{"formula": "CFPa", "sg": "C2/m, No. 12", "xc": "rev-vdW-DF2", "calculated band gap Eg [eV]": 0.00}
{"formula": "Cu2ZnSiSe3S", "sg": "P1", "case": "temperature: 900, bands: hse06, carriers: holes, doping: 19", "xc": "AMSET without the carriers' screening of phonons (r²SCAN's bands fitted to HSE06's, with spin-orbit coupling)", "μp at 900 K from AMSET [cm²/(V s)]": 11, "second-best-axis μp at 900 K computed with AMSET [cm²/(V s)]": 9, "fraction of hole scattering due to polar phonons in the pure crystal at 900 K [%]": 94, "hole POP scattering rate at 900 K (undoped crystal) [per ps]": 152.3, "AMSET carrier mobility at a p-type doping level of 10¹⁹ cm⁻³ and T = 900 K [cm²/(V s)]": 9, "AMSET electrical conductivity at 900 K for a hole concentration of 10¹⁹ cm⁻³ [S/cm]": 14}
{"formula": "Ga₂Mg₂S₃Te₂", "sg": "P3̄m1, No. 164", "xc": "HSE06", "formation energy per atom [eV atom⁻¹]": -1.00}
{"formula": "CsHgTl", "sg": "Pnma", "xc": "r2SCAN", "calculated band gap Eg [eV]": 0.00}
{"formula": "L21 AlMnRh₂", "xc": "r²SCAN, with independent particles", "extinction coefficient k of the film at 193 nm": 1.68, "film refractive index at 193 nm": 1.32, "thickness giving an optical density (OD) of 3 at a wavelength of 193 nm [nm]": 66}
{"formula": "intermetallic NiRh₂", "sg": "Pnma, No. 62", "xc": "r2SCAN", "K0 [GPa]": 232}
{"formula": "HfTeO5", "sg": "C2/c", "xc": "r2SCAN", "volume [Å^3/atom]": 12.5}
{"formula": "gadolinium magnesium oxide (Gd₃MgO)", "sg": "Pm3̄m, No. 221", "xc": "r²SCAN, Reuss's bound at 300 K", "r2SCAN Reuss-averaged bulk modulus at 300 K [GPa]": 62.8}